Computed values

crystal & symmetry & case & theory & remark & result \\
\hline
ZrFeRhGa & F$\bar{4}$3m, cubic & - & r²SCAN & - & E$_{f}$ -0.52 eV/atom \\
HfTaNb & I4mm, tetragonal & (100)-oriented surface, 6.7 Å thick layer & r2SCAN+SOC & - & DOS near E$_{F}$ (about ±0.2 eV) 1.246 states/eV per atom \\
CoCrP$_{2}$ & P2$_{1}$/m, monoclinic & - & N12 & - & DOS near E$_{F}$ (about ±0.2 eV) 0.664 states/eV per atom \\
La$_{2}$AsTe & R$\bar{3}$m, rhombohedral & neutral Te-on-As antisite defect (TeAs), 28 atoms per supercell & r2SCAN+D3(BJ)-ATM & - & DOS near E$_{F}$ (about ±0.4 eV) 0.421 states/eV per atom \\
SrMg5O6 & C2/m & - & SevenNet-l3i5+D3(BJ) (machine-learned potential) & - & average volume per atom 10.7 Å³/atom \\
Cd$_{4}$MnS$_{4}$Se & I$\bar{4}$, tetragonal & - & r²SCAN & - & length of lattice vector a 9.278 Å; lattice constant c 5.863 Å \\
Hf3Zr2S5Se5 & P3m1 & neutral S-on-Se antisite (site 1 of 5), 45-atom cell & DD-RSH-CAM & - & calculated widest gap in the density of states around E$_{F}$ 1.356 eV; calculated energy separation between the highest filled and lowest empty states 1.356 eV \\
Bi$_{2}$O$_{2}$Se (bismuth oxyselenide) & I4/mmm, tetragonal & Nb-for-Bi substitution (NbBi), 1 out of 10 & r²SCAN & - & length of lattice vector a 3.874 Å; lattice constant c 12.15 Å; mean distance between the dopant and its 4 nearest neighbours 2.107 Å; change in average atomic volume -2.059 % \\
Mg$_{2}$Sc$_{2}$Pt$_{3}$ & R$\bar{3}$m, rhombohedral & neutral Pt-on-Sc antisite defect (PtSc), pure-element reservoirs, 49-atom supercell & PET-OMat-S (machine-learned potential) & - & formation energy E$_{f}$ 1.60 eV \\
Ca2IrRhGa & C2 & - & HSE12s & - & average volume per atom 20.4 Å³/atom \\
WAs$_{2}$ (tungsten diarsenide) & C2/m, monoclinic & (010)-oriented surface, 6.6 Å thick layer & LDA & - & DOS near E$_{F}$ (about ±0.2 eV) 0.574 states/eV per atom \\
MgNi$_{6}$Ga$_{8}$ & R$\bar{3}$, rhombohedral & neutral Ni interstitial ($\mathrm{Ni_{i}}$), 30 atoms per supercell & SOGGA & - & DOS near E$_{F}$ (about ±0.4 eV) 0.364 states/eV per atom \\
K2PdS2 & Cmc21 & neutral Pd interstitial, 30-atom cell & HSE & - & maximum change in position of a host atom 0.264 Å \\
Sc$_{3}$GaO & P6$_{3}$/mmc, hexagonal & - & r²SCAN & - & length of lattice vector a 6.124 Å; lattice constant c 5.102 Å \\
ScAs3S6 & P21/m & Si substituting for As (site 3 of 3), 1 in 12 & SCAN+rVV10 & doubtful: it includes the strain energy of another functional's geometry & ΔE$_{sub}$ -0.12 eV \\
Hf$_{4}$FeCu$_{3}$ & Pmmm, orthorhombic & Pd-for-Cu substitution (PdCu) (next to 4 Cu, 2 Fe and 8 Hf), 1 out of 12 & r²SCAN & - & change in average atomic volume 0.700 % \\